DFT results

## rhombohedral LaAlO3 [R-3c], Zn on Al's site, in its lowest form at each charge
HSE06 results
remark: rough, as the host's stress is far from linear; it may have changed its form; not checked against measurements
formation enthalpy change of the defect in charge state -1 with -2% equibiaxial strain in the (001) plane, Fermi energy at the valence-band edge: 320 meV

## wurtzite GaN, defect pair of a P dopant on a N site and a Ca dopant on a Ga site, most stable geometry for each charge state
HSE06 results
remark: a charge isn't stable at this strain; not checked against measurements
change in defect formation energy at -2% biaxial strain in the (001) plane for charge state 0: 1301 meV
strain-induced shift in formation energy for the lowest-energy defect orientation, uniaxial stress along [100], -1% strain, q = 0: 214 meV